Calculated properties

PET-OMat-S+D3(BJ) (machine-learned potential) gives Zn5S2Te3 [Imm2] (remark: without LO-TO splitting) a top zone-centre optical mode of 301 cm^-1.